{"compound": "reactant complex of the gas-phase abstraction Ir(MeCp)(chd) + H → Ir(cyclo[CH2CHCHCHCHCH])(MeCp) + H2", "system": "doublet; chd: 1,3-cyclohexadiene", "method": "ωB97X-D3(BJ)", "scissile C–H bond distance [Å]": 1.10, "Mayer bond order of the C–H bond broken in the reaction": 0.92, "internuclear distance R(H–H) of the bond created by the reaction [Å]": 2.15, "H–H Mayer bond order (bond formed in the reaction)": 0.00}
{"compound": "elementary step CH3C(CH2)OH* → CH3C(CH)OH* + H* at the Al/Co-terminated (110) surface of CoAl", "method": "RPBE//rev-vdW-DF2", "E_a from the adsorbed reactant [eV]": 0.27, "saddle-point energy with respect to the gaseous reactant [eV]": -0.12}
{"compound": "disordered RuO2 layer on Ru(0001), with 3.8 OH per nm² (a model of ruthenium's native oxide)", "system": "tricarbonyl(trimethylenemethane)ruthenium adsorbed on a full inhibitor layer of (dimethylamino)trimethylsilane (bound by SiMe3(NMe2) + H* → SiC3H9* + C2H7N; 2.5 per nm²), less one molecule per cell,, 1.57 nm² cell, gas at 10 Pa", "method": "transition-state theory on optB88-vdW//r2SCAN+rVV10", "remark": "not checked against measurements; its electronic state is in doubt; one patch of a glass that a learned potential made; with estimated vibrations", "common logarithm of the fraction of sites occupied by the intact molecule at equilibrium at 250 °C, disregarding reactions": -8.0}
{"compound": "the third intermediate in the aqueous cleavage of the Si-N bond of SiF3-N(SiH3)2 (a cluster model of silicon nitride) by F⁻ with NH4⁺", "system": "3 further explicit waters, etchant at 1 mol/L, its parts already together, associative path; at this point: adduct", "method": "ωB97M-V/SMD//B3LYP-D4", "Wiberg bond index of the Si–N bond to the leaving group": 0.40, "IAO atomic charge at the Si centre [e]": 1.97, "IAO atomic charge on the departing N atom [e]": -1.09, "Wiberg bond order of the new Si–O bond": 0.44}
{"compound": "(101)-oriented α-cristobalite SiO2 with 4.9 single surface silanol groups per square nanometer", "system": "etch step (*O)3SiF + NH3(g) → (*O)2SiF(NH2) + *OH (NH3 breaking the Si-O back bond), 1.63 nm² cell", "method": "transition-state theory on RPBE//r2SCAN+rVV10", "remark": "r2SCAN+rVV10 missed its lab check on barriers; a higher saddle may lie on the way", "log10 reaction rate (s⁻¹ per free site, from gas, 1 Torr, 250 °C)": -12.4, "log10 reaction rate (s⁻¹ per free site, from gas, 1 Torr, 600 °C)": -6.6, "log10 k (k in s⁻¹, reaction from the adsorbed state, 25 °C)": -19.7, "log10 k (k in s⁻¹, reaction from the adsorbed state, 250 °C)": -6.1, "log10 k (k in s⁻¹, reaction from the adsorbed state, 600 °C)": 1.0}
{"compound": "Si", "system": "complex formed by Al on a lattice site and Te on a lattice site, charge +1, atom: Si with 3 Si at 2.34 to 2.35 Å and 1 Te at 2.60 Å, 2.6 Å from the defect", "method": "PBEsol ΔSCF on r2SCAN geometries", "remark": "such values missed their lab check; one k-point can split like atoms by about 0.3 eV; the frozen core may make Si's shifts 10 to 20% too large", "Si 2p XPS chemical shift relative to the defect-free host [eV]": 0.88}
{"compound": "pair of neutral Na and Mg atoms in vacuum", "system": "lowest electronic state found, the interaction energy over the bare nuclei's repulsion", "method": "scalar-relativistic r2SCAN", "remark": "not checked against measurements", "screening function χ at an internuclear separation of 0.35 Å": 0.167, "screening function χ at an internuclear separation of 0.4 Å": 0.136, "screening function χ at an internuclear separation of 0.45 Å": 0.113, "screening function χ at an internuclear separation of 0.5 Å": 0.0955, "screening function χ at an internuclear separation of 0.6 Å": 0.0739, "screening function χ at an internuclear separation of 0.7 Å": 0.0574}
{"compound": "HNMe2 adsorbed on a free monolayer of MoS2", "system": "coverage 0.72 per nm², intact", "method": "RPBE-D3//r2SCAN+rVV10", "remark": "not checked against measurements", "E_ad (negative values indicate attraction to the surface) [eV]": -0.39}
{"compound": "gaseous ZrCp(NMe2)", "system": "name: (cyclopentadienyl)(dimethylamido)zirconium", "method": "ωB97X-D3(BJ)", "Hirshfeld charge q(Zr) [e]": 0.32, "Hirshfeld (stockholder) charge of coordinated cyclopentadienyl [e]": -0.14, "Hirshfeld charge on the NMe2 ligand [e]": -0.18, "Hirshfeld spin population on the Zr atom": 1.67, "integrated spin density on the cyclopentadienyl moiety (Hirshfeld partitioning)": 0.24, "Hirshfeld spin population on the dimethylamido ligand": 0.10}
{"compound": "the transition state of the gas-phase silylation MoF5 + SiH4 → Mo(SiH3)F4 + HF", "system": "doublet path", "method": "ωB97X-D3(BJ)", "magnitude of the imaginary vibrational frequency [cm^-1]": 1007, "length of the additional Mo-H bond between the two reactants [Å]": 1.94, "Mayer bond order (MBO) of the additional Mo–H bond linking the reactants": 0.21, "overall charge on the first reactant's atoms by Hirshfeld (stockholder) partitioning [e]": -0.17, "excess of spin-up over spin-down electrons on the first reactant's atoms": 1.03}
{"compound": "clean Al(111)", "system": "recoil ejection of Al from the surface, kick 50° from the outward normal at a random open azimuth to the Al atom, which has 9 Al-Al bonds to the surface and is outermost, 0.83 nm² cell at 0 K, one trajectory after a recoil of 6.658 eV", "method": "r2SCAN molecular dynamics", "Al rise (t = 81.51 fs) [Å]": 3.52, "Al rise (t = 98.33 fs) [Å]": 4.01, "Al rise (t = 119.93 fs) [Å]": 4.53, "Al rise (t = 143.37 fs) [Å]": 5.00}
{"compound": "polar orthorhombic (Pca21) Hf0.5Zr0.5O2 with La on 3.12% of the cation sites, Ga on 3.12% of the cation sites and compensating vacancies on 1.56% of the O sites", "system": "stress-free, one quasi-random Hf15Zr15LaGaO63 cell, uniform polarization reversal with the polar and spacer layers swapping roles", "method": "DFT (PBEsol)", "remark": "the same calculation in r2SCAN+rVV10 missed its lab check; another path to the same state is lower; real films switch at far lower fields", "E_c (intrinsic, max. path slope, forward) [MV/cm]": 12.3, "intrinsic coercive field for backward switching, from the steepest slope of the energy path [MV/cm]": 12.9}
{"compound": "gaseous WCl5(NH2)", "system": "name: amidopentachlorotungsten", "method": "ωB97X-D3(BJ)", "largest angle subtended at W by Cl and N [°]": 180}
{"compound": "an N vacancy near the interface of Si4O5N2 on Si(001)", "system": "4.1 Å into the amorphous Si4O5N2 from interface 1, at a site bonded to 3 Si, Fermi level at the VBM of Si, against N2 molecules", "method": "r2SCAN meta-GGA", "remark": "one site in one model; the defect moves or rebonds away from this site; includes a wider rearrangement of the stack; not checked against measurements", "E_form(q = +1) [eV]": 4.25}
{"compound": "ZrSiO4", "space_group": "I41/amd", "system": "Al substitutional on Zr", "method": "r2SCAN meta-GGA", "aluminum Bader net charge at a total defect charge of +1 [e]": 2.62, "aluminum Bader net charge at a total defect charge of -1 [e]": 2.62}
{"compound": "dissociative electron attachment to gas-phase TeF4 yielding TeF3⁻ + F", "method": "B2GP-PLYP-D3(BJ)//ωB97X-D3(BJ)", "remark": "not checked against measurements", "0 K thermochemical limit for the reaction [eV]": 1.32}
{"compound": "SiHF2/MoSi2(10-11) (hexagonal phase, Si termination)", "method": "rev-vdW-DF2", "remark": "the surface itself rearranges; a pose with a barely broken bond is lower; some starts fell apart, so it may be short-lived", "nearest-neighbour Si_ads–Mo_surf distance [Å]": 2.52, "shortest Si-Si bond length at the adsorbate/surface interface [Å]": 2.71, "nearest-neighbour H_ads–Mo_surf distance [Å]": 1.88, "r_max(F–Si), adsorbate-internal bonds [Å]": 1.64, "d_Si–H of the adsorbed species [Å]": 1.68}
{"compound": "corundum (Al2O3)", "system": "N substitutional on O, charge 0, spin 1/2, about C2 symmetry, nucleus: O with 4 Al at 1.86 to 2.02 Å, 2.69 Å from the atom with the most spin, mean of 2 alike", "method": "HSE06 hybrid DFT", "¹⁷O A-tensor eigenvalue of smallest magnitude [MHz]": -7.80, "¹⁷O principal hyperfine coupling constant (middle by magnitude) [MHz]": -7.81, "¹⁷O principal hyperfine coupling constant (largest in magnitude) [MHz]": -27.8, "core correction A_1c to the ¹⁷O Fermi-contact hyperfine coupling [MHz]": 5.12}
{"compound": "pair of neutral Zn and Ag atoms in vacuum", "system": "lowest electronic state found, classical scattering by the repulsive part of the potential, by centre-of-mass energy", "method": "scalar-relativistic Hartree-Fock", "remark": "not checked against measurements", "elastic momentum-transfer cross section Q_m at 100 eV [Å²]": 4.41, "elastic momentum-transfer cross section Q_m at 300 eV [Å²]": 2.76, "elastic momentum-transfer cross section Q_m at 1000 eV [Å²]": 1.48, "elastic momentum-transfer cross section Q_m at 3000 eV [Å²]": 0.801}
{"compound": "amorphous InGaZnO4", "system": "O atom (bonded to 1 In, 1 Ga and 1 Zn; 3.99 Å from the defect) at an O vacancy holding one H (charge -1; as H on metal; the missing O was bonded to 2 Ga and 1 Zn; nearest metals In at 2.0 Å, In at 2.1 Å, In at 2.4 Å, Ga at 2.8 Å and Ga at 3.5 Å)", "method": "r2SCAN meta-GGA", "remark": "such values missed their lab check; a learned potential made the glass; it may ionize in a larger cell; metals trap two of the electrons, and in HSE06 such forms are almost never as stable as charge +1", "C_Q (e²qQ/h) of ¹⁷O [MHz]": 4.80, "asymmetry parameter η of the electric field gradient tensor": 0.43}
{"compound": "clean Ru(0001)", "system": "dichlorobis(cyclopentadienyl)hafnium adsorbed on a full inhibitor layer of acetylacetone (enol) (bound by Hacac → C5H7O2* + ½ H2; 2.5 per nm²), 1.57 nm² cell", "method": "r2SCAN+rVV10", "remark": "not checked against measurements", "molecular adsorption energy (negative if bound) [eV]": -0.96}
{"compound": "polar orthorhombic (Pca21) HfO2 with Sc on 3.12% of the cation sites and Ta on 3.12% of the cation sites", "system": "stress-free, one quasi-random Hf30ScTaO64 cell", "method": "r2SCAN meta-GGA", "remark": "not checked against measurements", "K_VRH [GPa]": 219, "Hill average of the shear modulus, μ_H [GPa]": 117}
{"compound": "bare Mo(110)", "system": "reaction pyridine → C5H4N* + H* (by C-H scission), 1.12 nm² cell, gas at 10 Pa", "method": "transition-state theory on rev-vdW-DF2//r2SCAN+rVV10", "remark": "this method missed its lab check on sticking probabilities; assumes that the H is carried off", "log10 of the site-normalised net rate (s⁻¹) at 150 °C, parallel reactions not considered": 4.4, "log10 of the site-normalised net rate (s⁻¹) at 250 °C, parallel reactions not considered": 4.4, "log10 of the site-normalised net rate (s⁻¹) at 350 °C, parallel reactions not considered": 4.4, "log10 of the site-normalised net rate (s⁻¹) at 450 °C, parallel reactions not considered": 4.3}
{"compound": "single O vacancy in a freestanding SnO monolayer", "method": "r2SCAN+rVV10", "remark": "an unsure charge correction; such values missed their lab check", "(+/2+) double donor level above the valence band [eV]": 0.90, "(+/2+) double donor level below the conduction band [eV]": 2.51, "charge-state transition energy E(+2/+1) on the absolute vacuum scale [eV]": -4.95}
{"compound": "clean Ir(111)", "system": "Si atom (in C4H13NSi2; bonded to N and 2 C, and to Ir of the surface; one of 2 alike) of reacted SiMe3(NHSiMe3) (split into C4H13NSi2 (on Ir) and 2 × CH3 (on Ir)), coverage 0.98 per nm²", "method": "r2SCAN ΔSCF on r2SCAN+rVV10 geometries", "remark": "its lab check passed, but had no case like this; other products may be lower", "BE(Si 2p3/2) relative to the Fermi edge with single-line experimental calibration [eV]": 100.28}
{"compound": "aqueous-phase [Co(NH3)5(H2O)]2+", "system": "octahedral, quartet", "method": "ωB97M-V/SMD//B3LYP-D4 with no outer waters", "IAO charge on Co [e]": 1.37, "⟨q_IAO(NH3)⟩ per ligand [e]": 0.11, "IAO charge on the water ligand [e]": 0.07, "most positive H atomic charge (IAO) [e]": 0.425, "spin density condensed to the cobalt atom": 2.77}
{"compound": "the gas-phase reaction TiI(OMe)3 → TiI(OMe)2 + OMe", "method": "ωB97M-V//PBE0-D3(BJ)", "remark": "not checked against measurements; unsure, as CCSD(T) disagrees", "DH_298 (bond dissociation enthalpy) [kJ mol⁻¹]": 369.3, "ΔG_rxn at 298 K and 1 bar [kJ mol⁻¹]": 316, "ΔG_rxn at 500 K and 1 bar [kJ mol⁻¹]": 278, "ΔG_rxn at 700 K and 1 bar [kJ mol⁻¹]": 240}
{"compound": "interstitial H in non-crystalline Ga-Zn oxide of metal ratio Ga:Zn = 5:1", "system": "mean over sites", "method": "HSE06 (relaxed in HSE06) + transition-state theory with r2SCAN prefactors", "remark": "a learned potential made the glass; not checked against measurements", "log10(rate/s⁻¹) at T = 100 °C, hydroxyl formation from H bound to metal, lowest-barrier hop, defect charge -1": -3.0, "log10(rate/s⁻¹) at T = 250 °C, hydroxyl formation from H bound to metal, lowest-barrier hop, defect charge -1": 1.6, "log10(rate/s⁻¹) at T = 400 °C, hydroxyl formation from H bound to metal, lowest-barrier hop, defect charge -1": 4.3}
{"compound": "O diffusion into the Rh(111) surface", "system": "the most weakly bound atom of an adsorbed layer of 5.3 O atoms/nm² (3 per cell), with the others left on the surface, from its most stable site on the surface to that up to 2.15 Å deep", "method": "rev-vdW-DF2 + harmonic transition-state theory", "remark": "not checked against measurements", "log₁₀(k/s⁻¹) at 200 °C": -12.0, "log₁₀(k/s⁻¹) at 300 °C": -7.7, "log₁₀(k/s⁻¹) at 400 °C": -4.7}
{"compound": "LaOsSi3", "space_group": "I4mm", "system": "r2SCAN structure", "method": "DFT (PBEsol)", "ρλ along the a axis at constant λ [×10⁻¹⁶ Ω m²]": 22.4, "product of bulk resistivity and electron mean free path for current along c, with constant mean free path [×10⁻¹⁶ Ω m²]": 12.3, "product of bulk resistivity and electron mean free path ρ_0λ (constant λ, conductivity averaged over directions) [×10⁻¹⁶ Ω m²]": 17.6}
{"compound": "β-Si3N4", "system": "H interstitial, charge -1, atom: N with 3 Si at 1.68 to 1.74 Å, 2.1 Å from the defect", "method": "HSE06 ΔSCF on r2SCAN geometries", "remark": "such values missed their lab check", "N 1s XPS chemical shift vs. the equivalent site in the defect-free crystal [eV]": -1.24, "N 1s core-level shift with respect to the site-averaged pristine bulk value [eV]": -1.13}
{"compound": "hydroxylated monoclinic ZrO2 (-111) facet with 4.5 μ-OH groups per nm²", "system": "N atom (in C11H24HfN3; bonded to 2 C and Hf; N-C 1.43 to 1.44 Å, N-Hf 2.10 Å) of reacted HfCp(NMe2)3 (turned into C11H24HfN3 (with H from the slab, on O)), coverage 0.75 per nm²", "method": "PBEsol ΔSCF on r2SCAN+rVV10 geometries", "remark": "not checked against measurements; other products may be lower", "N 1s core-level shift relative to N bonded to 2 C and one Hf in gas-phase CpHf(NMe2)3 [eV]": -1.01}